First-principles data

harmonic transition-state theory on optB88-vdW//rev-vdW-DF2 gives the surface step CCHCHCCHO* + O* → CCHCHCCO* + OH* on the (211) face of rhodium (remark: the same calculation in rev-vdW-DF2 missed its lab check on barriers) a log₁₀(k1/s⁻¹), forward step, per site with θ = 1 for each adsorbed reactant, T = 200 °C of -1.7, a log₁₀(k1/s⁻¹), forward step, per site with θ = 1 for each adsorbed reactant, T = 300 °C of 0.9, a log₁₀(k1/s⁻¹), forward step, per site with θ = 1 for each adsorbed reactant, T = 400 °C of 2.8 and a log10 of the backward rate constant in site⁻¹ s⁻¹ at 300 °C and unit coverages of -1.4.
harmonic transition-state theory on rev-vdW-DF2 predicts that the loss of one H atom from adsorbed CH3CH2CH3 to the Co/Si-terminated CoSi(100) surface, leaving CH3CHCH3* and H* (remark: this method missed its lab check on barriers) has a log10 of the forward rate constant in s⁻¹ at 200 °C of 5.3, a log10 of the forward rate constant in s⁻¹ at 300 °C of 6.4, a log10 of the forward rate constant in s⁻¹ at 400 °C of 7.2, a log10 of the backward rate constant in site⁻¹ s⁻¹ at 300 °C and unit coverages of 9.1 and a log10 of the reaction probability per gas-surface collision at 300 °C of -4.7.
harmonic transition-state theory on RPBE//rev-vdW-DF2 predicts that splitting of chemisorbed AlH2I into adsorbed AlH2 and an iodine adatom on Al-terminated Al3Ta(110) has a log10 of the forward rate constant in s⁻¹ at 200 °C of 7.3, a log10 of the forward rate constant in s⁻¹ at 300 °C of 8.3, a log10 of the forward rate constant in s⁻¹ at 400 °C of 9.1, a log10 of the backward rate constant in site⁻¹ s⁻¹ at 300 °C and unit coverages of 11.1 and a log10 of the reaction probability per gas-surface collision at 300 °C of 0.0.
harmonic transition-state theory on r2SCAN+rVV10//rev-vdW-DF2 predicts that the surface reaction SiH3SiH_ads → SiH3_ads + SiH_ads on C54 TiSi2(111), Si termination (remark: the same calculation in rev-vdW-DF2 missed its lab check on barriers; the saddle has no imaginary mode on a rigid slab) has a log10 of the forward rate constant in s⁻¹ at 200 °C of 9.1, a log10 of the forward rate constant in s⁻¹ at 300 °C of 9.6, a log10 of the forward rate constant in s⁻¹ at 400 °C of 9.8 and a log10 of the backward rate constant in site⁻¹ s⁻¹ at 300 °C and unit coverages of 10.2.
harmonic transition-state theory on optB88-vdW//rev-vdW-DF2 predicts that the reaction Co(tmeda)Cl2* + AlI3* → Co(tmeda)Cl* + AlClI3* on Al/Co-terminated CoAl(110) (tmeda: tetramethylethylenediamine) (remark: the same calculation in rev-vdW-DF2 missed its lab check on barriers; an adsorbate has partly split; only an estimate, as no saddle converged; further bonds break past the saddle) has a log₁₀(k1/s⁻¹), forward step, per site with θ = 1 for each adsorbed reactant, T = 200 °C of 11.3, a log₁₀(k1/s⁻¹), forward step, per site with θ = 1 for each adsorbed reactant, T = 300 °C of 11.6 and a log₁₀(k1/s⁻¹), forward step, per site with θ = 1 for each adsorbed reactant, T = 400 °C of 11.8.
harmonic transition-state theory on RPBE//rev-vdW-DF2 gives the surface step N2H4* + F* → NH2NH* + HF* on an Ir(111) slab carrying 7.8 preadsorbed F atoms per nm² (lateral cell area: 1.03 nm²) (remark: a lower minimum lies just before the saddle; may be too fast, as any rise to the separated fragments isn't counted) a log₁₀(k1/s⁻¹), forward step, per site with θ = 1 for each adsorbed reactant, T = 200 °C of 8.0, a log₁₀(k1/s⁻¹), forward step, per site with θ = 1 for each adsorbed reactant, T = 300 °C of 8.9 and a log₁₀(k1/s⁻¹), forward step, per site with θ = 1 for each adsorbed reactant, T = 400 °C of 9.6.
harmonic transition-state theory on optB88-vdW//rev-vdW-DF2 predicts that the surface step Mo(CH2CHCHCH2)2* + O* → Mo(CH2CHCHCH2)* + CH2CHCH(CH2)O* on the (110) face of molybdenum (remark: the same calculation in rev-vdW-DF2 missed its lab check on barriers; a lower path, on which other bonds change too, may exist; the barrier may be too low, as DFT didn't follow the whole path; the barrier may be far too high, as the path may not begin at the reactant's lowest pose) has a log₁₀(k1/s⁻¹), forward step, per site with θ = 1 for each adsorbed reactant, T = 200 °C of -17.5, a log₁₀(k1/s⁻¹), forward step, per site with θ = 1 for each adsorbed reactant, T = 300 °C of -12.0, a log₁₀(k1/s⁻¹), forward step, per site with θ = 1 for each adsorbed reactant, T = 400 °C of -8.2 and a log10 of the backward rate constant in site⁻¹ s⁻¹ at 300 °C and unit coverages of 4.8.
harmonic transition-state theory on RPBE//rev-vdW-DF2 gives the reaction RuO(dmbd)* → RuO* + dmbd* on Ru(10-15) (dmbd: 2,3-dimethylbutadiene) a log10 of the forward rate constant in s⁻¹ at 200 °C of 10.1, a log10 of the forward rate constant in s⁻¹ at 300 °C of 10.6, a log10 of the forward rate constant in s⁻¹ at 400 °C of 11.0 and a log10 of the backward rate constant in site⁻¹ s⁻¹ at 300 °C and unit coverages of 4.2.